Calculated properties

* ordered PbZr0.5Ti0.5O3 [R3m], Hf(Ti) defect: DD-RSH-CAM distance from the Hf atom to its nearest neighbour, O (charge +2) 1.95 Å, displacement of the Hf atom from the lattice site (charge +2) 0.36 Å, distance from the Hf atom to its nearest neighbour, O (charge +1) 2.02 Å, displacement of the Hf atom from the lattice site (charge +1) 0.09 Å, distance from the Hf atom to its nearest neighbour, O (charge 0) 2.03 Å, displacement of the Hf atom from the lattice site (charge 0) 0.06 Å